Simulation summary

crystal & space group & functional & formation energy [eV atom⁻¹] & experiment \\
\hline
HgBr2 & P-3m1 & r2SCAN+rVV10 & -0.52 & HgBr2 (Cmc21): formation enthalpy = -170.7 kJ/mol (298 K) \\